First-principles data

ordered InSe0.5S0.5 (R3m, rhombohedral), two-dimensional crystal, 4 ML
functional: HSE06@PBE
remark: doubtful
IP: 6.30 eV